DFT results

ZrSiO4 (I41/amd), interstitial Cl by DD-RSH-CAM (remark: a lower state may be missing; this method missed its lab check on levels) -> FWHM at 300 K of the luminescence from electron capture by a centre of charge 0 0.89 eV
cubic InAl3P4 (P-43m, no. 215), vanadium-on-aluminum substitution, an ordered alloy by DD-RSH-CAM (remark: this method missed its lab check on levels) -> emission bandwidth at 300 K for hole capture by a center of charge -1 0.28 eV
cubic GaAl3P4 (P-43m, no. 215), niobium-on-gallium substitution (NbGa), an ordered alloy by DD-RSH-CAM -> FWHM at 300 K of the luminescence from electron capture by a centre of charge +1 0.24 eV
zinc-blende ZnS (F-43m), Zr on Zn's site by DD-RSH-CAM -> emission bandwidth at 300 K for hole capture by a center of charge +1 0.37 eV
rutile GeO2 (P42/mnm), Be on Ge's site by hybrid DFT (HSE06) (remark: a charge may not be stable) -> FWHM at 300 K of the luminescence from electron capture by a centre of charge -1 0.78 eV
triclinic Ge4Se3S (P-1, no. 2), rhenium-on-germanium substitution (ReGe), an ordered alloy, on the 2i site with 1 S + 2 Se neighbours at a mean 2.53 Å by hybrid DFT (HSE06) -> FWHM at 300 K of the luminescence from electron capture by a centre of charge 0 0.26 eV
MgAl2O4 spinel, tantalum at an interstitial site (Ta_i) by DD-RSH-CAM (remark: a lower state may be missing; this method missed its lab check on levels) -> emission bandwidth at 300 K for hole capture by a center of charge +3 0.89 eV
monoclinic ScAl7N8 (Cm, no. 8), gadolinium-on-scandium substitution (GdSc), an ordered alloy by DD-RSH-CAM -> FWHM at 300 K of the luminescence from electron capture by a centre of charge +1 0.61 eV
cubic Mg3CdTe4 (P-43m, no. 215), germanium-on-tellurium substitution (GeTe), an ordered alloy by hybrid DFT (HSE06) -> emission bandwidth at 300 K for hole capture by a center of charge -1 0.40 eV
alpha-BeO, gold-on-beryllium substitution (AuBe) by hybrid DFT (HSE06) -> FWHM at 300 K of the luminescence from electron capture by a centre of charge 0 0.83 eV
trigonal YOF, silicon-on-oxygen substitution (SiO) by DD-RSH-CAM (remark: an unsure finite-size correction) -> emission bandwidth at 300 K for hole capture by a center of charge +5 0.72 eV
rhombohedral BaTiO3 (R3m), interstitial Fe by DD-RSH-CAM (remark: a lower state may be missing; a charge may not be stable; this method missed its lab check on levels) -> emission bandwidth at 300 K for hole capture by a center of charge +2 0.84 eV
Si2ON2 (Cmc21), vanadium (V, which isn't a vacancy) on Si's site by hybrid DFT (HSE06) (remark: this method missed its lab check on levels) -> FWHM at 300 K of the luminescence from electron capture by a centre of charge 0 0.78 eV
cubic Ga3AlP4 (P-43m, no. 215), calcium-on-gallium substitution (CaGa), an ordered alloy by DD-RSH-CAM (remark: this method missed its lab check on levels) -> FWHM at 300 K of the luminescence from electron capture by a centre of charge 0 0.26 eV
cubic InAl3As4 (P-43m, no. 215), tungsten at an interstitial site (W_i), an ordered alloy by DD-RSH-CAM (remark: a lower state may be missing; this method missed its lab check on levels) -> emission bandwidth at 300 K for hole capture by a center of charge 0 0.23 eV
ferroelectric LiTaO3 (R3c), Au on Ta's site by DD-RSH-CAM (remark: a charge may not be stable) -> FWHM at 300 K of the luminescence from electron capture by a centre of charge -1 0.81 eV